Computed values

crystal; space group; functional; remark; calculated energy band gap [eV]
C18H48GeSi4; R3, no. 146; r²SCAN+rVV10; -; 5.0
Ca2Pt3CuGa4; P-4m2, no. 115; r²SCAN; -; 0.0
Sn6As2TeSe3; C2/m, no. 12; HSE; -; 0.0
K3CePu2S6; C2/m, no. 12; HSE; -; 2.1
Ba3Fe2ScO9; P-3m1, no. 164; HSE; -; 0.0
WP4O12; C2/c; HSE; -; 2.1
Hf3CrNi12; P4/mmm, no. 123; r²SCAN; -; 0.0
FeNi6Al3; P21/m, no. 11; r²SCAN; -; 0.0
PrP2; P21/c, no. 14; HSE; 4f levels left out; 0.0
Ba2GdBiO6; C2/m, no. 12; HSE; -; 3.6
Cs2KP; P63/mmc, no. 194; HSE; -; 0.8
RbSrSiO3(OH); P21; HSE; -; 5.7